DFT results

formula	symmetry	method	remark	result
Rb$_2$TlNiF$_6$	R$\bar{3}$, rhombohedral	r²SCAN+U shifted to the HSE06 gap	-	ordinary refractive index at 589 nm 1.81; refractive index at 589 nm for light polarized along c 2.02
NaBaNbSe$_4$	P2$_1$/m, monoclinic	r²SCAN+rVV10	-	hole effective mass along [010] 0.56 m_0; hole effective mass at 21° from [101] 2.9 m_0; hole effective mass at 8° from [10$\bar{1}$] 7.3 m_0
PdNb$_4$S$_8$	P6$_3$/mmc, hexagonal	r2SCAN	-	average Pd Bader charge 0.45 e; average Nb Bader charge 1.63 e; average S Bader charge -0.87 e
CrCoZn$_2$	P4mm, tetragonal	r2SCAN	-	mean atomic spin moment of chromium including its induced spin density 2.82 Bohr magnetons; mean atomic spin moment of cobalt including its induced spin density 1.19 Bohr magnetons
Mg2Fe12P7	Pm	r2SCAN	-	volume per atom 12.3 Å^3/atom
CrMn2Ru5	Cm	r2SCAN	-	volume per atom 13.4 Å^3/atom
TmHI$_2$	R3m, rhombohedral	r²SCAN+rVV10 shifted to the HSE06 gap	-	ordinary refractive index at 589 nm 2.45; refractive index at 589 nm for light polarized along c 2.41
TbCoSn2	P-1	r2SCAN	4f levels left out	electronic density of states N(E$_F$) with SO coupling 0.29 per eV per atom
Ba$_3$Zn$_2$Sb$_2$As$_2$	C2/m, monoclinic	r²SCAN+rVV10	-	5p orbital population per Ba atom (occupied states) 6.0; E$_F$-referenced center of mass of the occupied Ba 5p partial DOS -13.77 eV; 3d orbital population per Zn atom (occupied states) 10; E$_F$-referenced center of mass of the occupied Zn 3d partial DOS -7.36 eV; 5s orbital population per Sb atom (occupied states) 1.7; E$_F$-referenced center of mass of the occupied Sb 5s partial DOS -9.19 eV
Li2MgSnBr6	R3	r²SCAN+rVV10	-	electron DOS mass m$_{de}$ 1.1 m_0; effective density of states at the conduction band edge at 300 K 3e+19 cm⁻³; ΔE to next CB 0.45 eV; hole eff. mass 3.6 m_0; m*$_{DOS}$,h 13 m_0; effective density of states in the valence band at 300 K 1.2e+21 cm⁻³
V3C2P	P63/mmc	r2SCAN	-	wavelength of the dip in reflectivity 500 nm; dip reflectivity R$_{dip}$ 44 %
Rb2EuI4	Pbam	r²SCAN+rVV10	-	heat of formation -1.78 eV per atom
Cs$_2$V$_2$O$_5$	C2/m, monoclinic	r²SCAN+U	-	effective electron mass in the b direction 1.1 m_0; electron effective mass along a direction 3° from [001] 46 m_0
K$_2$CuF$_4$	I4/mmm, tetragonal	r²SCAN+U	-	mean Bader basin volume V$_{Bader}$ of K 19.1 Å³; mean Bader basin volume V$_{Bader}$ of Cu 8.4 Å³; mean Bader basin volume V$_{Bader}$ of F 14.9 Å³
ZrPtZn	Pnma, orthorhombic	r2SCAN	-	real part of the dielectric constant at a wavelength of 633 nm -3.5; optical dielectric constant (imaginary part, 633 nm) 19
CrRh4CuIn2	P4/mmm	r2SCAN	-	total magnetic moment per atom 0.00 μB/atom
SrCrMnP$_2$	I$\bar{4}$m2, tetragonal	HSE06	-	computed electronic band gap 0.00 eV
CaLaRhPt	Amm2, orthorhombic	r2SCAN	-	volume-normalized absorption cross section of a small nanosphere in water (400–700 nm) 14 μm²/μm³; volume-normalized absorption cross section of a small nanosphere in water (700–1350 nm) 4.2 μm²/μm³
rhombohedral BiBr6K2Rb	R3	r²SCAN+rVV10	-	4p orbital population per Rb atom (occupied states) 6.0; Rb 4p-band center vs. VBM (occupied states) -9.11 eV; 3p orbital population per K atom (occupied states) 6.0; K 3p-band center vs. VBM (occupied states) -11.84 eV; 6s orbital population per Bi atom (occupied states) 2.0; Bi 6s-band center vs. VBM (occupied states) -9.02 eV
LaNi9Si2	I41/amd	r2SCAN	-	volume-normalized absorption cross section of a small nanosphere in water (400–700 nm) 17 μm²/μm³; volume-normalized absorption cross section of a small nanosphere in water (700–1350 nm) 3.5 μm²/μm³
Li$_2$HfF$_6$	P$\bar{3}$1m, trigonal	r²SCAN with spin–orbit coupling	-	r²SCAN energy gap with spin-orbit interaction 8.22 eV
WOF$_3$	C2/m, monoclinic	r²SCAN+U+rVV10	-	total magnetic moment per atom 0.00 μB/atom
C$_6$H$_4$O$_2$N$_2$	P$\bar{1}$, triclinic	r²SCAN+rVV10	-	average C Bader charge 0.16 e; average H Bader charge 0.10 e; average O Bader charge -0.42 e; average N Bader charge -0.27 e
GaGe$_3$Cl$_7$	C2/m, monoclinic	r²SCAN+rVV10	-	heat of formation -0.81 eV per atom
AcTcPO	P4/nmm, tetragonal	r2SCAN	-	interband ε$_2$ at 0.5 eV 8.0; interband ε$_2$ at 0.75 eV 5.2; interband ε$_2$ at 1 eV 5.9; interband ε$_2$ at 1.25 eV 4.6; interband ε$_2$ at 1.5 eV 4.5; interband ε$_2$ at 2 eV 5.2
C$_{10}$H$_{12}$Cl$_2$CuN$_4$O$_2$	P$\bar{1}$, triclinic	r²SCAN+rVV10	-	elastic stiffness C24 0.5 GPa; elastic stiffness C25 0.4 GPa; elastic stiffness C26 1.7 GPa; elastic stiffness C34 -10.4 GPa; elastic stiffness C35 0.8 GPa; elastic stiffness C36 0.4 GPa
Ba$_3$PtSn$_3$	C2/m, monoclinic	r2SCAN	-	heat of formation -0.82 eV per atom
AgPdS$_4$	P2/c, monoclinic	r2SCAN	-	CIELAB lightness 63; CIELAB a* -4; CIELAB b* 7; chroma C* 8
Rb3LiNp2Se6	C2/m	r²SCAN+rVV10	-	hull distance 11 meV/atom; crystal binding energy relative to isolated atoms 4.11 eV per atom; mass density 5.54 g cm⁻³; energy of formation including the spin-orbit interaction -1.589 eV per atom
Ca$_3$ZnO	Pm$\bar{3}$m, cubic	r2SCAN	-	elastic stiffness C11 75.7 GPa; elastic stiffness C12 39.4 GPa; elastic stiffness C44 44.1 GPa
Na$_2$RhCuH$_6$	P$\bar{3}$m1, trigonal	r²SCAN with spin–orbit coupling	-	valence-band spin splitting 0.00 meV; valence-band spin-splitting coefficient α 0.00 eV Å; conduction band spin-splitting energy 0.00 meV; conduction-band spin-splitting coefficient α 0.00 eV Å
La$_4$ZnAl$_3$	R$\bar{3}$m, rhombohedral	r2SCAN	-	density of states at the Fermi level 0.65 per eV per atom